- Σ5 (310)[001] symmetric tilt grain boundary in diamond-cubic Si: PBEsol (remark: from thin grains and few k-points, so it can be tenths of an eV off) highest occupied level relative to the bulk valence band maximum -0.22 eV, lowest empty level relative to the bottom of the bulk conduction band 0.13 eV
- bond-breaking step that turns adsorbed CH2NH2 into adsorbed CH2NH plus hydrogen adatom on Hf/N-terminated HfN(100): harmonic transition-state theory on r²SCAN+rVV10//rev-vdW-DF2 (remark: the same calculation in rev-vdW-DF2 missed its lab check on barriers; the program warned about an electronic state; the barrier may be too low, as DFT didn't follow the whole path) log10 k_f(200 °C) in s⁻¹ 1.9, log10 k_f(300 °C) in s⁻¹ 3.8, log10 k_f(400 °C) in s⁻¹ 5.1, common logarithm of the rate constant of the back reaction in s⁻¹ per site, at 300 °C and unit coverages -1.3
- amorphous InGaZnO4 surface bearing 6.9 OH groups per nm², bis(ethylcyclopentadienyl)ruthenium adsorbed, cell footprint 1.16 nm²: transition-state theory on rev-vdW-DF2//r²SCAN+rVV10 (remark: not checked against measurements; crowded by its periodic images; one patch of a glass that a learned potential made; the slab has a lower form) Arrhenius E_a for molecular desorption at 250 °C 0.96 eV, base-10 logarithm of the rate constant for desorption of the intact molecule in s⁻¹ at 150 °C 6.4, base-10 logarithm of the rate constant for desorption of the intact molecule in s⁻¹ at 250 °C 8.6, base-10 logarithm of the rate constant for desorption of the intact molecule in s⁻¹ at 350 °C 10.1, base-10 logarithm of the rate constant for desorption of the intact molecule in s⁻¹ at 450 °C 11.2
- gas-phase reaction BiF2 → BiF + F: a collision-limit estimate on CCSD(T)//PBE0-D3(BJ) (remark: not checked against measurements; spin-orbit coupling is treated only roughly) upper-limit estimate of log10(k_∞ / s⁻¹) at T = 200 °C -23.7, upper-limit estimate of log10(k_∞ / s⁻¹) at T = 300 °C -16.9, upper-limit estimate of log10(k_∞ / s⁻¹) at T = 400 °C -12.1
- clean c-TaN(100) substrate, distorted, after H2O adsorption, intact molecule, surface coverage 0.65 nm^-2: RPA@PBEsol//r²SCAN+rVV10 (remark: not checked against measurements; the thin slab distorts; the surface is metastable, as it has a lower form; at best metastable, as a reacted form is lower in r2SCAN+rVV10) adsorption energy (negative if bound) -0.83 eV
- free-standing (001) slab of polar orthorhombic (Pca21) Hf0.5Zr0.5O2 with 6 cation layers, polar c axis, alternating Hf and Zr planes, 1 O per 26 Å² cell on each surface replaced by 2 F apiece, surfaces labeled by the as-cut polarization: r²SCAN+rVV10 (remark: not checked against measurements; the film left that phase as it relaxed, and what it became depends on the search) cation interlayer relaxation Δd_1,2 vs. bulk (counted from the P+ surface) 2.8 %, cation interlayer relaxation Δd_2,3 vs. bulk (counted from the P+ surface) 4.3 %, cation interlayer relaxation Δd_3,4 vs. bulk (counted from the P+ surface) 3.4 %, cation interlayer relaxation Δd_4,5 vs. bulk (counted from the P+ surface) 3.8 %, cation interlayer relaxation Δd_5,6 vs. bulk (counted from the P+ surface) 4.1 %
- Rh(111) with adsorbed ZnCl: optB88-vdW//rev-vdW-DF2 (remark: the same calculation in rev-vdW-DF2 missed its lab check) formation energy referenced to solid Zn and gas-phase HCl and H2 -1.75 eV
- CH2CCHCH* dissociation to CH2CCHC* + H* at the (111) surface of iridium: r²SCAN+rVV10//rev-vdW-DF2 (remark: not checked against measurements) reaction energy with each species adsorbed separately -0.04 eV
- amorphous SiO2 surface bearing 4.1 OH groups per nm², reaction O-[C5H13O2Si]* + HfI4 → O-HfI3* + [C5H13O2Si]I at a full inhibitor layer of trimethoxy(propyl)silane (bound by Si(nPr)(OMe)3 + H* → SiC5H13O2* + CH4O; 2.8 per nm²), less one molecule per cell,, cell footprint 1.45 nm²: r²SCAN+rVV10 (remark: not checked against measurements; one patch of a glass that a learned potential made; the slab has a lower form) apparent activation energy relative to the separated reactants 0.82 eV, barrier height measured from the adsorbed state 2.21 eV, reaction energy from the separated reactants to the adsorbed products -0.34 eV, reaction energy to the fully separated products, referenced to the separated reactants 0.51 eV
- TiIrGe [Pnma], r²SCAN meta-GGA geometry, axes labelled c, a, b from longest to shortest: r²SCAN+SOC + Boltzmann transport with a constant mean free path (remark: the same calculation in r2SCAN missed its lab check) apparent Hall density at T = 295 K based on the magnitude of the average R_H 5.04 ×10²² cm⁻³, μ_Hall/ℓ (T = 295 K, MFP ℓ in nm) 0.676 cm²/(V s)
- Ru (ruthenium) [P6_3/mmc], diffusion of interstitial Br, along the fastest diffusion direction, in the (001) plane: RPBE + harmonic transition-state theory on rescaled r²SCAN geometries and vibrations (remark: not checked against measurements; the small cell strains the interstitial, raising its energy; the small cell strains the saddle, raising its energy; most of the impurity would be trapped at vacancies, so a measured diffusivity would be lower) log10 diffusivity (m²/s, T = 100 °C) -14.7, log10 diffusivity (m²/s, T = 400 °C) -11.0, log10 diffusivity (m²/s, T = 800 °C) -9.3, diffusion activation energy Q (from the slope of the Arrhenius plot at 400 °C) 0.60 eV, log10 of the diffusion pre-exponential factor D_0 (m²/s) at 400 °C -6.5
- H-covered Si(001)-2×1, with one P atom just under the site, reaction H* + H* → H2(g) (recombinative desorption) at the two atoms of one dimer (Si-H and Si-H), cell cross-section 2.36 nm² parallel to the surface: r²SCAN+rVV10 transition-state interatomic distance of the H–H bond made in the reaction 1.04 angstrom, R(Si-H) in the transition-state geometry, shorter of the two bonds broken 1.78 angstrom, transition-state interatomic distance of the Si–H bond broken in the reaction, larger of two values 1.81 angstrom, lower bound on ν‡ (imaginary mode, absolute value) 1345 1/cm